DFT results

compound	space group	system	theory	remark	result
Si0.5Ge0.5(100)-(2×1) slab with one H adsorbed on each atom of the surface dimers	-	butanethiol adsorbed, surface cell area 1.22 nm²	ωB97M-V//r2SCAN+rVV10	not checked against measurements; one random arrangement of the alloy	adsorption energy for molecular (undissociated) adsorption, negative if favorable -0.49 eV
MgO	Fm-3m	Hf on Mg's site, in its lowest form at each charge	r²SCAN	the supercell may bias an open shell's anisotropy; not checked against measurements	min. slope of formation energy vs. (001) biaxial tensile strain across orientational variants of the defect, q = +1, EF = VBM -158 meV/%; upper bound over defect orientations of the formation energy change per unit tensile biaxial strain in the (001) plane, charge +1, Fermi level at VBM -108 meV/%; lowest slope of formation energy vs. tensile strain among defect orientations, uniaxial stress along [110], charge +1, Fermi level at the valence band maximum -75 meV/%; max. dE_f/dε over orientations (uniaxial stress ∥ [110], tensile ε > 0, q = +1, EF = E_VBM) -51 meV/%